With r2SCAN-D4//ωB97X-D3(BJ), we obtain for the reactant complex of the gas-phase ligand exchange SiH2Cl2 + Si(CH3)3(N(CH3)2) → SiHCl2N(CH3)2 + SiH(CH3)3 (S = 0) (remark: not checked against measurements) an enthalpy at 298 K relative to the separated reactants of -17.5 kJ/mol. With r2SCAN meta-GGA, we obtain for an O atom (bonded to 3 In and 1 Zn; 2.67 Å from the defect) at an O vacancy with one H 2.5 Å away (charge -1; as H on metal; the missing O was bonded to 4 In; the metals nearest to the vacant site are In at 1.6 Å, In at 1.9 Å, In at 2.4 Å, In at 2.6 Å and Zn at 3.6 Å) in amorphous In-Zn oxide (In:Zn = 2:1) (remark: such values missed their lab check; a learned potential made the glass; it may ionize in a larger cell; metals trap two of the electrons, and in HSE06 such forms are almost never as stable as charge +1; the sign means little, as η is near 1) a quadrupole coupling C_Q of ¹⁷O of -1.70 MHz and a field-gradient asymmetry η of 0.95. Calculations on a Ce atom occupying an Al lattice site (CeAl) in Y3Al5O12 garnet (Wyckoff 16a site, 6-fold coordinated by O, mean neighbour distance 1.92 Å) with DD-RSH-CAM (remark: less sure for a partly filled d or f shell; the carriers may be the host's own; a charge may not be stable; the host's gap may be too wide; not checked against measurements) yield a transition level above valence band (0/-1) of 7.44 eV and a transition level below conduction band (0/-1) of 0.64 eV. Calculations on a free-standing (100) slab, 1.24 nm thick, of cobalt disilicide (No. 225) (ordered array of 7.1 oxygen adatoms per nm² on the upper face of 9 atomic layers ending in silicon on both sides) with RPBE on rescaled r2SCAN geometries yield a largest atomic magnetic moment of 0.25 μB, a lowest atomic magnetic moment (negative if opposed to the largest) of 0.00 μB and a net sum of the atomic magnetic moments (per 15-atom cell) of 0.42 μB. Calculations on the band of the N-H stretch of weakly hydrogen-bonded NH bonded to two Si (the lower in wavenumber of 2 such; one mode per cell) at the reacting site before the step N-HfCl3* + NH3 → N-HfCl2(NH2)* + HCl (earlier: HfCl4 binds at N-H and loses Cl as HCl) on β-Si3N4(0001) functionalized with NH2 at 6.0/nm² and NH at 6.0/nm² (in-plane cell area of 1.5 nm²) with DFT (PBEsol) (remark: not checked against measurements; rough, from few k-points) yield an infrared intensity (per cell, summed over both in-plane directions) of 350 km/mol. With r2SCAN meta-GGA, we obtain for C at interstitial positions of the Σ5 (210)[001] symmetric tilt grain boundary in fcc Cu (0 K tensile test normal to the grain boundary with no lateral cell relaxation, one C atom for every 0.14 nm² of boundary, 30-site bicrystal model measuring 3.6 Å in its narrowest direction with a boundary every 12 Å, original gauge length for strain taken as the clean bicrystal's length) a distance between the Cu-Cu neighbours that the load stretches most (at 0% strain) of 2.57 Å and a radius of the largest void, to the nearest nucleus (at 0% strain) of 1.8 Å. With a mean-field microkinetic model on RPBE//rev-vdW-DF2 (worse than guessing on published processes), we obtain for thermal ALD of CuAl2 on Al/Cu-terminated θ-CuAl2(101) from Cu(hfac)(cod), then Al(C2H5)3 (doses: 10 Pa for 2 s then 100 Pa for 10 s, with 5 s purges, cod: 1,5-cyclooctadiene, hfac: hexafluoroacetylacetonate) (remark: this model missed its lab check; the precursor already loosens a ligand as it lands; the model has no sink for the precursor's carbon, so any that stays limits growth; saturation is unsure, as dense layers rebuild the surface; no growth of CuAl2, with solid C favoured; that may be false, as this functional puts deposition too far uphill) a net Al growth per cycle (100 °C) of 0.021 atoms/nm², a net Cu growth per cycle (100 °C) of 0.024 atoms/nm², a net Al growth per cycle (200 °C) of 0.015 atoms/nm² and a net Cu growth per cycle (200 °C) of 0.017 atoms/nm². With r2SCAN+rVV10, we obtain for acetic acid adsorbed on bare Ge(111), with adatoms and rest atoms (2×2) (0.60 intact molecules per nm²) (remark: at best metastable, as a reacted form is lower in r2SCAN+rVV10) a shortest nonbonded distance from adsorbate O to surface Ge of 3.08 Å, a largest change in C-O bond length on adsorption of -0.013 Å, a largest change in O-H bond length on adsorption of 0.009 Å and a largest change in C-H bond length on adsorption of 0.004 Å. Calculations on the reaction SiHCl3* → SiCl3* + H* on Si-terminated Mo3Si(110) precovered with 3.7 PF3 per nm² (1.35 nm² cell) with harmonic transition-state theory on RPBE//rev-vdW-DF2 (remark: may be too fast, as any rise to the separated fragments isn't counted; the reactant is unbound in this method, so this means little) yield a log10 of the forward rate constant in s⁻¹ (200 °C) of 3.1, a log10 of the forward rate constant in s⁻¹ (300 °C) of 4.6 and a log10 of the forward rate constant in s⁻¹ (400 °C) of 5.7. Calculations on an O atom (bonded to 4 Zn; 3.79 Å from the defect) at interstitial H (charge -1; as a hydroxyl; nearest metals Zn at 2.3 Å, Zn at 2.5 Å, Zn at 2.8 Å, Zn at 3.0 Å and Zn at 3.4 Å) in amorphous oxide of Ga and Zn in the atomic ratio 1:5 with r2SCAN meta-GGA (remark: not checked against measurements; a learned potential made the glass; metals trap two of the electrons, and in HSE06 such forms are almost never as stable as charge +1; includes a lasting rearrangement of the glass; without the cell's charged background, about 0.2 eV higher per unit of positive charge; with the core hole its sign may differ) yield an initial-state O 1s binding-energy shift (relative to its element's mean in the defect-free film) of -0.25 eV and an initial-state O 1s binding-energy shift (relative to the same atom without the defect) of -0.15 eV. With DD-PBE0 on HSE06 geometries, we obtain for a Ti atom occupying a Mg lattice site neighboring a Ga atom occupying a Mg lattice site (TiMg–GaMg) in magnesia (No. 225) (charge -1, spin 1, about C2v symmetry, nucleus: Mg with 6 O at 2.10 to 2.15 Å, 2.87 Å from the atom with the most spin, mean of 4 alike) (remark: the isotropic part lacks core polarization) an isotropic ²⁵Mg hyperfine coupling a of 0.49 MHz and an axial ²⁵Mg hyperfine coupling b (A∥ = a + 2b) of -0.24 MHz. With HSE06-D3(BJ)//r2SCAN+rVV10, we obtain for the ligand transfer F* + SiCl4 → Cl* + SiFCl3, which hands Cl to a top Sc atom (originally bonded to 6 F) on sixfold-coordinated site on ScF3(100) (surface area of 1.62 nm² per cell) (remark: not checked against measurements) an energy of the most strongly bound state found (relative to the separated reactants) of -1.23 eV and a reaction energy (from the most strongly bound state found to the separated products) of 0.84 eV.